We ran DFT-HSE06 on the (11-20) surface of Co2NiCu [P3m1] (7.4 Å film) and found that its density of electronic states g(E) within roughly 0.2 eV on either side of the Fermi level is 0.187 states/eV per atom and its largest single-site spin moment (m<sub>max</sub>) is 2.205 μ_B.

We ran DFT-PBEsol on the (110) surface of WIr [P4/mmm] (9.7 Å film) and found that its density of electronic states g(E) within roughly 0.2 eV on either side of the Fermi level is 0.839 states/eV per atom.

When Hf4AuZnC2 [P-6m2] is calculated with DFT-r2SCAN, the density of electronic states g(E) within roughly 0.2 eV on either side of the Fermi level is 0.521 states/eV per atom.

When CaGe<sub>2</sub>IrMn [I-4m2] is calculated with DFT-HSE06, the density of electronic states g(E) within roughly 0.2 eV on either side of the Fermi level is 0.346 states/eV per atom, the spin polarization near E<sub>F</sub> is 15.94 % and the largest single-site spin moment (m<sub>max</sub>) is 3.910 μ_B.

When GaPtSi [P4/nmm] is calculated with mTASK, the density of electronic states g(E) within roughly 0.2 eV on either side of the Fermi level is 0.307 states/eV per atom.

When C<sub>3</sub>W<sub>4</sub> [R-3m] is calculated with DFT-r2SCAN, the density of electronic states g(E) within roughly 0.2 eV on either side of the Fermi level is 0.448 states/eV per atom.

When the (110) surface of Sb3Te2Se2 [C2/m] (12.2 Å film) is calculated with DFT-HSE06, the density of electronic states g(E) within roughly 0.2 eV on either side of the Fermi level is 0.214 states/eV per atom.

When the epsilon-Au<sub>3</sub>In(001) surface (10.3 Å thick layer) is calculated with DFT-PBEsol, the density of electronic states g(E) within roughly 0.2 eV on either side of the Fermi level is 0.360 states/eV per atom.